Simulation summary

Task: estimate the PBE+D3(BJ) result for rhombohedral TaNb3S8 (R3m, rhombohedral).
Answer: formation energy -1.19 eV per atom